Relaxed structures from a DFT study of Pd on Zn's site in ZnO (P63mc)

They can include metastable forms and reference structures, such as a clean host or a free molecule. Learned potentials proposed many of the starting structures, and made any amorphous part.

A periodic cell (O150PdZn149, net moment 2 μB), relaxed in HSEsol:
300
Lattice="16.0773 0 0 -8.0386 13.9233 0 0 0 15.5023" pbc="T T T"
O 3.249 1.877 1.944
O -0.186 2.052 1.92
O -6.356 12.735 1.919
O 6.42 1.849 1.963
O 9.63 1.857 1.96
O 12.82 1.868 1.959
O 4.811 4.637 1.963
O 8.025 4.633 1.962
O 11.238 4.641 1.961
O -1.649 4.7 1.957
O 1.608 4.671 1.961
O -3.223 7.422 1.956
O 0.005 7.439 1.963
O 3.224 7.44 1.961
O 6.423 7.412 1.96
O 9.638 7.413 1.961
O -4.793 10.145 1.957
O -1.594 10.209 1.963
O 1.62 10.218 1.961
O 4.834 10.222 1.963
O 8.027 10.168 1.959
O -3.19 12.982 1.961
O 0.016 12.996 1.961
O 3.231 12.999 1.963
O 6.464 13.014 1.968
Pd 1.474 0.85 2.45
Zn 4.817 0.909 2.585
Zn 8.028 0.928 2.582
Zn 11.231 0.931 2.584
Zn 14.427 0.956 2.583
Zn 3.195 3.718 2.585
Zn 6.417 3.705 2.579
Zn 9.636 3.712 2.579
Zn 12.855 3.724 2.576
Zn -0.028 3.831 2.61
Zn -1.612 6.534 2.59
Zn 1.617 6.524 2.584
Zn 4.817 6.49 2.582
Zn 8.032 6.489 2.579
Zn 11.25 6.496 2.578
Zn -3.186 9.261 2.59
Zn 0.016 9.292 2.583
Zn 3.227 9.295 2.581
Zn 6.421 9.262 2.584
Zn 9.652 9.271 2.576
Zn -4.735 11.984 2.61
Zn 8.04 12.017 2.583
Zn -1.581 12.063 2.584
Zn 1.624 12.072 2.581
Zn 4.844 12.079 2.578
O 4.817 0.922 4.548
O 8.033 0.928 4.548
O 11.248 0.931 4.549
O 14.463 0.935 4.546
O 3.207 3.712 4.548
O 6.423 3.709 4.546
O 9.641 3.712 4.545
O 12.859 3.718 4.545
O 1.612 6.506 4.549
O 4.82 6.494 4.548
O 8.035 6.494 4.545
O 11.254 6.498 4.546
O 0.009 9.288 4.548
O 3.222 9.288 4.546
O 6.43 9.277 4.549
O 9.649 9.278 4.545
O -1.599 12.067 4.549
O 1.616 12.071 4.546
O 4.833 12.073 4.543
O 8.041 12.059 4.546
O 1.588 0.917 4.57
O -0.005 3.739 4.567
O -1.606 6.509 4.555
O -3.205 9.279 4.555
O -4.804 12.05 4.567
Zn 3.205 1.851 5.147
Zn -0.012 1.876 5.158
Zn 6.424 1.854 5.165
Zn 9.64 1.857 5.167
Zn 12.854 1.863 5.166
Zn 4.817 4.637 5.165
Zn 8.031 4.637 5.163
Zn 11.247 4.641 5.161
Zn -1.622 4.654 5.177
Zn 1.612 4.653 5.177
Zn -3.22 7.424 5.172
Zn 0.004 7.433 5.17
Zn 3.22 7.433 5.167
Zn 6.428 7.42 5.167
Zn 9.642 7.421 5.161
Zn -4.819 10.192 5.177
Zn -1.6 10.211 5.17
Zn 1.615 10.215 5.167
Zn 4.829 10.217 5.164
Zn 8.04 10.201 5.166
Zn -6.42 12.976 5.158
Zn -3.204 12.994 5.177
Zn 0.008 12.996 5.167
Zn 3.224 12.998 5.164
Zn 6.441 13.002 5.163
O -0.003 1.861 7.126
O 3.21 1.854 7.119
O 6.426 1.855 7.131
O 9.643 1.856 7.131
O 12.86 1.858 7.131
O -1.612 4.645 7.139
O 1.608 4.645 7.14
O 4.819 4.639 7.131
O 8.034 4.639 7.128
O 11.25 4.641 7.127
O -3.218 7.425 7.135
O 0.002 7.429 7.134
O 3.217 7.43 7.131
O 6.429 7.424 7.131
O 9.643 7.423 7.127
O -4.823 10.205 7.139
O -1.604 10.211 7.134
O 1.612 10.213 7.131
O 4.826 10.214 7.129
O 8.039 10.209 7.131
O -6.429 12.991 7.126
O -3.213 12.995 7.14
O 0.004 12.996 7.131
O 3.219 12.997 7.129
O 6.436 12.998 7.129
Zn 1.603 0.926 7.741
Zn 4.815 0.931 7.749
Zn 8.035 0.929 7.749
Zn 11.252 0.929 7.748
Zn 14.47 0.932 7.747
Zn -0.002 3.715 7.75
Zn 3.214 3.706 7.749
Zn 6.427 3.711 7.748
Zn 9.642 3.713 7.748
Zn 12.856 3.714 7.749
Zn 4.821 6.495 7.749
Zn 8.037 6.495 7.748
Zn 11.251 6.496 7.749
Zn 3.22 9.286 7.75
Zn 6.43 9.281 7.748
Zn 9.644 9.277 7.749
Zn -4.823 12.065 7.75
Zn 1.612 12.07 7.75
Zn 4.828 12.07 7.747
Zn 8.041 12.066 7.747
Zn -1.606 6.503 7.751
Zn 1.61 6.503 7.751
Zn -3.211 9.282 7.751
Zn 0.005 9.286 7.751
Zn -1.602 12.067 7.751
O 1.604 0.927 9.71
O 4.816 0.931 9.715
O 8.035 0.929 9.714
O 11.252 0.929 9.713
O 14.47 0.931 9.714
O -0.002 3.712 9.716
O 3.214 3.706 9.715
O 6.428 3.712 9.713
O 9.643 3.713 9.712
O 12.857 3.714 9.712
O -1.607 6.501 9.715
O 1.609 6.501 9.714
O 4.821 6.495 9.714
O 8.037 6.495 9.712
O 11.252 6.497 9.713
O -3.212 9.282 9.715
O 0.004 9.285 9.715
O 3.218 9.284 9.714
O 6.43 9.281 9.713
O 9.645 9.278 9.712
O -4.825 12.067 9.716
O -1.604 12.067 9.714
O 1.61 12.069 9.714
O 4.825 12.068 9.711
O 8.04 12.066 9.714
Zn 0.001 1.856 10.336
Zn 3.207 1.852 10.342
Zn 6.427 1.856 10.331
Zn 9.644 1.857 10.33
Zn 12.859 1.858 10.329
Zn -1.612 4.643 10.325
Zn 1.608 4.644 10.325
Zn 4.82 4.639 10.331
Zn 8.035 4.64 10.332
Zn 11.25 4.641 10.332
Zn -3.217 7.425 10.331
Zn 0.001 7.429 10.332
Zn 3.217 7.428 10.333
Zn 6.429 7.424 10.33
Zn 9.644 7.423 10.332
Zn -4.824 10.207 10.325
Zn -1.605 10.211 10.332
Zn 1.611 10.213 10.333
Zn 4.825 10.213 10.332
Zn 8.038 10.208 10.329
Zn -6.431 12.997 10.336
Zn -3.213 12.995 10.325
Zn 0.002 12.996 10.333
Zn 3.218 12.996 10.332
Zn 6.432 12.996 10.328
O 3.202 1.849 12.312
O 0.001 1.857 12.305
O 6.426 1.855 12.296
O 9.642 1.857 12.295
O 12.857 1.86 12.293
O -1.615 4.646 12.288
O 1.609 4.648 12.289
O 4.819 4.638 12.296
O 8.033 4.638 12.297
O 11.249 4.641 12.296
O -3.218 7.425 12.294
O 0.001 7.429 12.296
O 3.217 7.429 12.297
O 6.429 7.423 12.295
O 9.643 7.422 12.296
O -4.823 10.202 12.288
O -1.605 10.211 12.296
O 1.611 10.213 12.298
O 4.826 10.214 12.297
O 8.039 10.205 12.293
O -6.431 12.997 12.305
O -3.209 12.994 12.289
O 0.003 12.996 12.297
O 3.219 12.997 12.297
O 6.431 12.996 12.292
Zn 1.597 0.922 12.943
Zn 4.821 0.923 12.912
Zn 8.035 0.929 12.914
Zn 11.251 0.931 12.913
Zn 14.462 0.929 12.908
Zn -0.003 3.725 12.896
Zn 3.21 3.714 12.912
Zn 6.426 3.711 12.917
Zn 9.642 3.713 12.915
Zn 12.859 3.716 12.914
Zn -1.608 6.501 12.911
Zn 1.609 6.502 12.915
Zn 4.821 6.495 12.914
Zn 8.036 6.495 12.915
Zn 11.253 6.497 12.914
Zn -3.213 9.281 12.911
Zn 0.003 9.284 12.916
Zn 3.219 9.285 12.916
Zn 6.431 9.279 12.913
Zn 9.647 9.279 12.914
Zn -4.814 12.059 12.896
Zn -1.604 12.066 12.915
Zn 1.611 12.069 12.916
Zn 4.826 12.069 12.918
Zn 8.035 12.061 12.907
O 1.58 0.912 14.93
O 4.816 0.92 14.877
O 8.032 0.928 14.879
O 11.246 0.931 14.877
O 14.454 0.929 14.871
O -0.005 3.745 14.856
O 3.204 3.712 14.877
O 6.422 3.708 14.882
O 9.641 3.713 14.88
O 12.859 3.718 14.878
O -1.606 6.509 14.873
O 1.611 6.507 14.879
O 4.819 6.492 14.879
O 8.035 6.493 14.88
O 11.252 6.497 14.879
O -3.205 9.279 14.873
O 0.008 9.287 14.881
O 3.222 9.288 14.881
O 6.428 9.275 14.877
O 9.649 9.278 14.878
O -4.798 12.047 14.855
O -1.598 12.065 14.879
O 1.615 12.071 14.881
O 4.831 12.072 14.885
O 8.031 12.053 14.871
Zn -0.039 1.899 15.477
Zn 3.213 1.856 15.484
Zn 6.423 1.851 15.5
Zn 9.639 1.857 15.498
Zn 12.85 1.862 15.498
Zn 4.814 4.637 15.5
Zn 8.031 4.637 15.499
Zn 11.249 4.641 15.499
Zn -1.614 4.655 15.5
Zn 1.603 4.652 15.498
Zn -3.217 7.425 15.495
Zn 0 7.431 15.498
Zn 3.219 7.431 15.498
Zn 6.427 7.42 15.498
Zn 9.644 7.422 15.499
Zn -4.815 10.198 15.5
Zn -1.604 10.209 15.498
Zn 1.614 10.215 15.498
Zn 4.83 10.214 15.499
Zn 8.037 10.198 15.498
Zn -6.415 12.94 15.477
Zn -3.209 12.986 15.498
Zn 0.006 12.996 15.498
Zn 3.222 13 15.499
Zn 6.441 13.001 15.499

A periodic cell (O150PdZn149, charge -1, net moment 1 μB), relaxed in HSEsol:
300
Lattice="16.0773 0 0 -8.0386 13.9233 0 0 0 15.5023" pbc="T T T"
Zn -0.118 1.932 0.034
Zn 3.223 1.866 0.003
Zn 6.434 1.859 0
Zn 9.635 1.855 0.003
Zn 12.827 1.858 0.003
Zn 8.031 4.632 0.003
Zn 11.237 4.632 0.004
Zn -1.643 4.664 0.011
Zn 4.831 4.654 0.003
Zn -3.214 7.384 0.011
Zn 6.432 7.426 0
Zn 9.63 7.396 0.003
Zn -4.817 10.071 0.034
Zn -3.204 12.998 0.003
Zn 0.015 12.996 0.003
Zn 3.216 12.996 0
O -0.027 1.881 1.99
O 3.227 1.884 1.973
O 6.431 1.857 1.967
O 9.64 1.856 1.969
O 12.848 1.861 1.969
O -1.622 4.648 1.977
O 1.603 4.65 1.961
O 8.035 4.636 1.969
O 11.245 4.636 1.97
O 4.829 4.652 1.971
O -3.217 7.411 1.977
O -0.001 7.425 1.964
O 3.217 7.429 1.963
O 6.432 7.425 1.968
O 9.643 7.412 1.969
O -4.816 10.176 1.99
O -1.603 10.203 1.961
O 1.611 10.211 1.963
O 4.825 10.212 1.957
O 8.044 10.2 1.96
O -6.399 13.014 2.018
O -3.186 12.992 1.973
O 0.012 12.995 1.971
O 3.215 12.998 1.968
O 6.424 13.005 1.96
Zn 1.605 0.934 2.539
Zn -4.82 12.062 2.539
Zn 8.073 12.087 2.499
Zn 4.813 0.923 2.572
Zn 8.032 0.925 2.585
Zn 11.247 0.926 2.585
Zn 14.459 0.924 2.585
Zn -0.003 3.732 2.591
Zn 3.214 3.73 2.581
Zn 6.425 3.71 2.585
Zn 9.64 3.709 2.589
Zn 12.854 3.712 2.589
Zn -1.603 6.501 2.593
Zn 1.61 6.503 2.577
Zn 4.824 6.506 2.585
Zn 8.033 6.493 2.585
Zn 11.249 6.492 2.589
Zn -3.201 9.271 2.591
Zn 0.005 9.282 2.577
Zn 3.222 9.287 2.575
Zn 6.437 9.29 2.568
Zn 9.637 9.276 2.585
Zn -1.594 12.058 2.581
Zn 1.615 12.064 2.585
Zn 4.833 12.069 2.568
O 1.607 0.947 4.533
O 4.825 0.93 4.544
O 3.217 3.725 4.549
O 1.609 6.504 4.545
O 0.005 9.281 4.545
O 3.216 9.283 4.543
O 6.429 9.281 4.539
O -4.808 12.057 4.533
O -1.597 12.062 4.549
O 4.821 12.067 4.539
O 8.037 12.067 4.507
O 8.038 0.928 4.552
O 11.248 0.929 4.551
O 14.461 0.933 4.552
O -0.003 3.726 4.556
O 6.429 3.713 4.552
O 9.642 3.711 4.554
O 12.856 3.715 4.554
O -1.605 6.499 4.557
O 4.823 6.502 4.551
O 8.036 6.493 4.551
O 11.253 6.493 4.554
O -3.206 9.274 4.556
O 9.646 9.273 4.552
O 1.611 12.065 4.551
Zn 0.001 1.859 5.148
Zn 3.213 1.86 5.147
Zn -4.821 10.211 5.148
Zn 8.038 10.225 5.137
Zn -6.427 12.998 5.101
Zn -3.214 12.992 5.147
Zn 6.443 12.989 5.137
Zn 6.427 1.855 5.163
Zn 9.643 1.855 5.171
Zn 12.857 1.856 5.166
Zn -1.613 4.642 5.17
Zn 1.609 4.648 5.165
Zn 4.824 4.646 5.166
Zn 8.035 4.639 5.171
Zn 11.249 4.639 5.173
Zn -3.217 7.421 5.17
Zn 0.003 7.428 5.169
Zn 3.216 7.43 5.165
Zn 6.432 7.431 5.163
Zn 9.643 7.422 5.166
Zn -1.602 10.209 5.165
Zn 1.611 10.209 5.165
Zn 4.826 10.213 5.155
Zn 0.004 12.994 5.166
Zn 3.22 12.994 5.163
O -0.003 1.861 7.118
O 3.217 1.861 7.118
O 6.431 1.857 7.129
O 9.643 1.856 7.135
O 12.854 1.859 7.129
O -1.613 4.643 7.134
O 1.608 4.647 7.129
O 4.823 4.645 7.132
O 8.036 4.64 7.135
O 11.25 4.639 7.136
O -3.217 7.421 7.134
O 0.001 7.427 7.134
O 3.215 7.428 7.132
O 6.43 7.427 7.128
O 9.644 7.419 7.129
O -4.821 10.206 7.118
O -1.603 10.208 7.129
O 1.609 10.209 7.132
O 4.822 10.21 7.121
O 8.037 10.212 7.108
O -6.428 12.997 7.086
O -3.211 12.995 7.118
O 0.003 12.994 7.132
O 3.215 12.995 7.128
O 6.431 12.994 7.108
Zn 1.607 0.923 7.72
Zn 4.819 0.926 7.736
Zn 14.468 0.925 7.726
Zn 0 3.714 7.74
Zn 3.214 3.713 7.744
Zn -3.215 9.283 7.74
Zn 6.434 9.288 7.738
Zn 9.643 9.283 7.726
Zn -4.828 12.07 7.72
Zn -1.609 12.066 7.743
Zn 4.829 12.068 7.738
Zn 8.047 12.072 7.719
Zn 8.035 0.926 7.751
Zn 11.252 0.926 7.751
Zn 6.427 3.711 7.751
Zn 9.643 3.711 7.755
Zn 12.859 3.712 7.753
Zn -1.607 6.499 7.753
Zn 1.609 6.5 7.755
Zn 4.823 6.501 7.751
Zn 8.035 6.498 7.751
Zn 11.251 6.497 7.753
Zn 0.002 9.283 7.755
Zn 3.219 9.285 7.751
Zn 1.61 12.066 7.751
O 1.604 0.929 9.686
O 4.82 0.927 9.699
O 8.034 0.925 9.714
O 11.25 0.926 9.714
O 14.461 0.929 9.688
O -0.001 3.721 9.702
O 3.212 3.716 9.707
O 6.426 3.711 9.714
O 9.642 3.711 9.718
O 12.858 3.712 9.715
O -1.607 6.499 9.715
O 1.609 6.499 9.718
O 4.823 6.5 9.714
O 8.034 6.495 9.714
O 11.251 6.495 9.715
O -3.21 9.278 9.702
O 0.001 9.283 9.718
O 3.218 9.284 9.715
O 6.431 9.285 9.7
O 9.642 9.275 9.688
O -4.825 12.064 9.686
O -1.607 12.063 9.707
O 1.609 12.066 9.714
O 4.825 12.066 9.7
O 8.045 12.071 9.684
Zn -0.007 1.857 10.304
Zn 3.209 1.855 10.319
Zn 6.423 1.852 10.33
Zn 9.642 1.852 10.335
Zn 12.862 1.852 10.331
Zn -1.609 4.639 10.333
Zn 1.605 4.639 10.337
Zn 4.818 4.642 10.335
Zn 8.033 4.64 10.335
Zn 11.251 4.64 10.338
Zn -3.218 7.426 10.333
Zn 0 7.426 10.338
Zn 3.216 7.428 10.338
Zn 6.43 7.434 10.333
Zn 9.643 7.429 10.331
Zn -4.827 10.205 10.304
Zn -1.611 10.21 10.337
Zn 1.61 10.211 10.338
Zn 4.83 10.215 10.335
Zn 8.043 10.217 10.316
Zn -6.427 12.998 10.32
Zn -3.22 12.991 10.318
Zn -0.002 12.991 10.335
Zn 3.222 12.991 10.333
Zn 6.439 12.996 10.316
O -0.03 1.871 12.257
O 3.214 1.861 12.275
O 6.426 1.854 12.292
O 9.638 1.853 12.298
O 12.85 1.858 12.293
O -1.618 4.643 12.293
O 1.603 4.639 12.3
O 4.819 4.644 12.296
O 8.031 4.637 12.298
O 11.246 4.637 12.3
O -3.219 7.417 12.293
O 0 7.427 12.301
O 3.215 7.429 12.3
O 6.43 7.432 12.295
O 9.641 7.415 12.293
O -4.826 10.178 12.257
O -1.612 10.208 12.3
O 1.61 10.209 12.3
O 4.831 10.215 12.296
O 8.049 10.208 12.267
O -6.411 13.007 12.28
O -3.213 12.992 12.275
O 0 12.991 12.296
O 3.22 12.992 12.295
O 6.434 13.006 12.267
Zn 4.808 0.92 12.907
Zn 8.029 0.923 12.917
Zn 11.249 0.923 12.915
Zn 14.466 0.926 12.912
Zn 1.581 0.952 12.905
Zn -0.008 3.708 12.924
Zn 3.211 3.705 12.927
Zn 6.421 3.708 12.917
Zn 9.638 3.709 12.916
Zn 12.858 3.711 12.918
Zn -1.61 6.497 12.915
Zn 1.608 6.495 12.922
Zn 4.825 6.501 12.918
Zn 8.032 6.496 12.915
Zn 11.25 6.496 12.918
Zn -3.224 9.278 12.924
Zn -0.002 9.285 12.922
Zn 3.225 9.288 12.92
Zn 6.45 9.298 12.923
Zn 9.642 9.281 12.912
Zn -4.816 12.033 12.905
Zn -1.617 12.068 12.927
Zn 1.612 12.068 12.918
Zn 4.846 12.076 12.923
Zn 8.054 12.076 12.936
O 1.503 1.287 14.816
O -4.565 11.797 14.816
O 7.919 11.998 14.825
O 4.845 0.941 14.866
O 8.038 0.928 14.881
O 11.231 0.929 14.879
O 14.419 0.943 14.874
O 3.235 3.746 14.885
O 6.43 3.713 14.881
O 9.635 3.707 14.882
O 12.843 3.715 14.884
O -0.044 3.786 14.879
O -1.603 6.501 14.878
O 1.612 6.503 14.885
O 4.825 6.503 14.881
O 8.027 6.478 14.879
O 11.246 6.48 14.884
O -3.175 9.208 14.879
O 9.634 9.232 14.874
O 0.006 9.284 14.885
O 3.223 9.287 14.883
O 6.428 9.26 14.881
O -1.569 12.067 14.885
O 1.613 12.066 14.881
O 4.803 12.076 14.881
Pd -5.941 13.278 15.291
Zn 1.603 4.631 15.49
Zn 0.002 7.427 15.497
Zn 3.219 7.431 15.497
Zn -1.619 10.212 15.49
Zn 1.614 10.212 15.497
Zn 4.844 10.223 15.486
Zn 8.055 10.235 15.486
Zn 6.46 12.998 15.486
